DFT results

Q: What does DFT (r2SCAN) give for C2N4Si (space group Pn-3m, no. 224) (at 4 GPa)?
A: The unit-cell edge length a is 6.567 angstrom, the crystal density is 1.268 g/cm³, the mean nearest-neighbour (NN) spacing is 1.257 angstrom, the min. N–1NN distance is 1.191 angstrom, the maximum distance from N to its first-shell neighbors is 1.191 angstrom and the change in cell volume is -3.309 %.

Q: What does DFT-PBEsol give for CuIr2Rh2 (space group Cm, no. 8) (at 10 GPa) (remark: without LO-TO splitting)?
A: The maximum zone-center phonon frequency (no LO-TO splitting) is 247 cm^-1.

Q: What does hybrid DFT (HSE06) give for chalcopyrite beryllium silicon nitride?
A: The theoretical band gap is 4.9 eV.

Task: estimate the DFT-PBEsol result for AlNiTi4 (space group I422, no. 97).
Answer: bulk modulus B_0 130 GPa

Q: What does DFT (r2SCAN) give for Al4As2NP (space group Pm, no. 6) (remark: doubtful)?
A: The lowest optical phonon frequency at Γ (imaginary shown as negative) is 91.32 cm^-1.

Q: What does PET-MAD-S 1.6 (machine-learned potential) give for LaPRh (space group I41md, no. 109)?
A: The volume is 21 Å³/atom.

Q: What does r2SCAN+D3(BJ)-ATM give for α-AuF6O2 (at 3 GPa)?
A: The largest atomic spin magnetic moment is 0.334 μB.

Q: What does DFT (r2SCAN) give for SrZnCdF6 (space group P312) (+1% biaxial strain in the (0001) plane)?
A: The theoretical lowest direct band-gap energy E_dir is 4.974 eV.

Task: estimate the PET-OMat-S (machine-learned potential) result for CuAgHgSnSe2Te2 (space group C2).
Answer: formation energy from the elements -0.2 eV atom⁻¹

Task: estimate the rev-vdW-DF2 result for Ag2Ga2La (space group I4/mmm, no. 139).
Answer: lowest optical phonon frequency at Γ (imaginary shown as negative) 58.24 cm^-1

Q: What does OFR2 give for AlGa3LuTi2 (space group Fmm2, no. 42)?
A: The DOS within ~0.4 eV of E_F is 0.774 states/eV per atom and the LuTi2Ga4–LuTi2Al4 mixing energy (I4/mmm endmembers as reference) is -2.088 meV atom⁻¹.

Task: estimate the r2SCAN+D3(BJ)-ATM result for AsBa3Be3H3P2 (space group R3, no. 146).
Answer: m_e* 0.88 m₀